Calculated properties

PBE predicts that Bi2GaIn (space group P3m1, No. 156) (remark: doubtful) has a density of states within about 0.2 eV of the Fermi energy of 0.098 states/eV per atom.
LDA predicts that a 2D form of MoSTe (space group R3m, No. 160) (N = 2 layers) (remark: doubtful) has a work function φ of 3.61 eV.